Compound & System & Method & Remark & Trap charge state in equilibrium with E_F at E_v of 4H-SiC [e] & q(E_F = E_C), 4H-SiC [e] \\
\hline
H interstitial defect in the vicinity of the nitrided SiO2/4H-SiC{0001} polar-face interface & 2.1 Å into the 4H-SiC from interface 2, the C face, (000-1), of 4H-SiC against nitrided SiO2, bonded to 1 C at charge +1, bonded to 1 C at charge -1 & HISS & one site in one model; shallow levels aren't counted & 1 & -1 \\
•Si≡C3 defect near the Al2O3/4H-SiC(0001) interface & 0.9 Å inside 4H-SiC from interface 1, Al2O3/4H-SiC on the (0001) Si face & TASK & one site in one model; shallow levels aren't counted & 1 & -1 \\